Calculated properties

| Formula | Space group | System | Theory | Remark | Result |
|---|---|---|---|---|---|
| InGaZnO4 (R3m) with Sn on 25% of the Zn sites (3.1×10²¹ cm⁻³) | - | crystal with Ga and Zn in separate layers, periodic array of neutral dopants, at the undoped r2SCAN lattice, site symmetry m, no spin-orbit coupling | r²SCAN | not checked against measurements; the host is distorted throughout the cell; another form is close in energy, and other methods may prefer it | computed centre of gravity of the impurity band in the band gap above the top of the valence band 2.35 eV; computed offset from the valence band maximum to the bottom of the in-gap dopant band 1.25 eV; computed energy above the VBM of the top of the impurity band in the bandgap 2.69 eV; occupied fraction of the impurity-derived gap states 100 %; weight of the in-gap impurity states on the Sn site 29 %; weight of the in-gap impurity band on the neighbors of Sn 45 % |
| Ti5Si3 | P63/mcm | Zr migration by the vacancy mechanism, on Ti's site, paired with a vacancy of Ti | RPBE on r2SCAN geometries | not checked against measurements; a structure wasn't relaxed in its final electronic state | solute–vacancy binding energy (positive = attractive) 0.02 eV |
| aqueous-phase scission of the titanium–oxygen bond in Ti(OH)3-OTi(OH)3 (a molecular model for TiO2) by the H2PO4⁻ ion | - | pathway with the entering group first bound to the metal, at 1 M etchant with 3 more explicit waters | PBE0-D3(BJ)/SMD//B3LYP-D4 | this method missed its lab check; includes the metal's uptake of water; the metal may hold too few waters; forms with a further bridge, which can be much lower, were left out | reactant-complex free energy at 25 °C, referenced to the free reactants -0.6 kJ mol⁻¹; ΔG(INT) relative to isolated reactants (bond unbroken, new metal-bound group other than H₂O, T = 25 °C) -31.9 kJ mol⁻¹; Gibbs free energy of TS2 (Ti–O bond cleavage) relative to the separated reactants at 25 °C 19.6 kJ mol⁻¹; Gibbs free energy change from the separated reactants to the product complex at 25 °C 2.6 kJ mol⁻¹ |
| ScAl | Pm-3m, No. 221 | unsupported (110) film with a thickness of 4.06 nm, made, 17-atomic-layer film with current flowing along [1-10] at 300 K | RPBE on rescaled r2SCAN geometries | not checked against measurements | Sharvin conductance per width G_Sh/W at a Fermi-level offset of -0.2 eV 19.8 G₀/nm; Sharvin conductance per width G_Sh/W at a Fermi-level offset of -0.1 eV 18.8 G₀/nm; Sharvin conductance per width G_Sh/W at a Fermi-level offset of +0.1 eV 19.6 G₀/nm; Sharvin conductance per width G_Sh/W at a Fermi-level offset of +0.2 eV 22.1 G₀/nm |
| gas-phase dissociative electron attachment e⁻ + BMe3(OMe2) → BMe2(OMe2)⁻ (as loosely held pieces) + CH3 | - | - | CCSD(T)//ωB97X-D3(BJ) | not checked against measurements | thermochemical threshold at 0 K 4.28 eV |
| SiO2(101) surface (α-cristobalite) bearing 4.9 OH/nm² as single silanols | - | reaction O-Ni(dmamp)* + H2O → O-Ni(OH)* + Hdmamp (co-reactant's ligand exchange; following O-H* + Ni(dmamp)2 → O-Ni(dmamp)* + Hdmamp; the grafted Ni is bonded to one O and one OH of the surface; dmamp = 1-dimethylamino-2-methyl-2-propoxo), lateral cell area of 1.63 nm² | transition-state theory on HSE06-D3(BJ)//r2SCAN+rVV10 | r2SCAN+rVV10 missed its lab check on barriers; a lower path may exist; a spin crossing wasn't calculated; the products lie above the transition state; the reference surface isn't in its lowest form; the reference surface relaxed to a lower form | log10(k/s⁻¹) from the adsorbed state at 100 °C 7.6; log10(k/s⁻¹) from the adsorbed state at 200 °C 8.7; log10(k/s⁻¹) from the adsorbed state at 300 °C 9.4; log10(k/s⁻¹) from the adsorbed state at 400 °C 9.9 |
| N-substituted CdTe (F-43m, 6.25% N occupancy on the Te site, 9.0×10²⁰ cm⁻³) | - | periodically arranged neutral impurities, cell dimensions from r2SCAN+rVV10 for the undoped crystal, no spin-orbit interaction | LAK on r2SCAN geometries | the same calculation in HSE06 missed its lab check | computed bandgap shift upon doping, measured between the host-like band edges -0.384 eV |
| Rh(acac)(CO)2 adsorbed on Rh(211) precovered with 11.2 B per nm² | - | 1.78 nm² cell, acac: acetylacetonate | rev-vdW-DF2 | the surface itself rearranges | shortest Rh–B bond length between adsorbate and surface 2.05 Å; shortest adsorbate-surface Rh-Rh bond length 2.68 Å; shortest C–Rh bond length between adsorbate and surface 1.94 Å; longest C–C bond in the adsorbed species 1.50 Å; length of the Rh–O bond in the adsorbed state 2.08 Å; r_max(C–O), adsorbate-internal bonds 1.28 Å |